one Mn atom adsorbed on bare β-Mo₂N-type tetragonal W₂N(001) by rev-vdW-DF2 (remark: the same calculation in r2SCAN+rVV10 missed its lab check on barriers; the adatom is metastable, as it's lower once it enters or rearranges the surface; the surface is metastable, as it has a lower form) -> hopping diffusion barrier in the easiest direction 0.671 eV
Ru adatom on pseudomorphic 2 ML Ag/W(110) by PBEsol (remark: not checked against measurements; the adatom is partly embedded, or the surface buckles under it; probably depends on the cell's size; the added element's arrangement is assumed) -> hopping diffusion barrier in the easiest direction 0.493 eV, barrier for exchange with a surface atom 0.854 eV
single Ru adatom on the Ru/Cu(100) surface alloy with 25% Ru in the top layer by r2SCAN+rVV10 (remark: not checked against measurements; the slab's magnetism may be an artefact; the added element's arrangement is assumed) -> hopping diffusion barrier in the easiest direction 0.956 eV, barrier for exchange with a surface atom 0.377 eV
individual Pt atom on the (111) surface of Ni by r2SCAN+rVV10 (remark: this method missed its lab check on barriers) -> hopping diffusion barrier in the easiest direction 0.114 eV
isolated Mo adatom on Cl-terminated Si(100)-(2×1) (one Cl per dimer atom) by PBEsol (remark: the same calculation in r2SCAN+rVV10 missed its lab check on barriers; the adatom is metastable, as it's lower once it enters or rearranges the surface; it may sink or react before it hops; it lies within the top layers, so is no ordinary adatom; assumes that the spin changes freely along the path) -> hopping diffusion barrier in the easiest direction 1.682 eV, hopping diffusion barrier in the second easiest direction 1.749 eV
single Ru adatom on diamond(111), with one H on each top C atom by rev-vdW-DF2 (remark: the same calculation in r2SCAN+rVV10 missed its lab check on barriers; it has partly or wholly broken a bond of the surface; assumes that the spin changes freely along the path) -> hopping diffusion barrier in the easiest direction 0.317 eV
isolated Nb_ad on pseudomorphic Nb_2ML/Mo(110) by RPBE (remark: not checked against measurements; functionals disagree on its spin; the added element's arrangement is assumed) -> hopping diffusion barrier in the easiest direction 0.191 eV
individual Co atom on the (111) surface of Rh by PBEsol (remark: the same calculation in r2SCAN+rVV10 missed its lab check on barriers) -> hopping diffusion barrier in the easiest direction 0.208 eV
single Mo atom adsorbed on Ir(111) at a biaxial strain of −1.5% by PBEsol (remark: not checked against measurements) -> hopping diffusion barrier in the easiest direction 0.536 eV
Ru adatom on pseudomorphic 2 ML Nb/Ta(110) by PBEsol (remark: not checked against measurements; the added element's arrangement is assumed) -> hopping diffusion barrier in the easiest direction 0.491 eV
a single Cu adatom on Ru(0001) with W in a quarter of its top layer by RPBE (remark: not checked against measurements; the added element's arrangement is assumed) -> hopping diffusion barrier in the easiest direction 0.128 eV
a single Ru adatom on θ-TaN(0001), with a full layer of NH in the places of the next N by RPBE (remark: the same calculation in r2SCAN+rVV10 missed its lab check on barriers; the adatom is metastable, as it's lower once it enters or rearranges the surface; it may sink or react before it hops; it has partly or wholly broken a bond of the surface; an idealized termination) -> hopping diffusion barrier in the easiest direction 0.907 eV
individual Ag atom on the (100) surface of Pd by PBEsol (remark: the same calculation in r2SCAN+rVV10 missed its lab check on barriers) -> hopping diffusion barrier in the easiest direction 0.562 eV
single Pd adatom supported on a MoS₂ monolayer sheet by rev-vdW-DF2 (remark: the same calculation in r2SCAN+rVV10 missed its lab check on barriers) -> hopping diffusion barrier in the easiest direction 0.387 eV
a single Zn adatom on Zn(0001) by PBEsol (remark: the same calculation in r2SCAN+rVV10 missed its lab check on barriers) -> hopping diffusion barrier in the easiest direction 0.013 eV
single Ti adatom on uncoated TiN(100) by rev-vdW-DF2 (remark: the same calculation in r2SCAN+rVV10 missed its lab check on barriers; the program warned about an electronic state) -> hopping diffusion barrier in the easiest direction 0.228 eV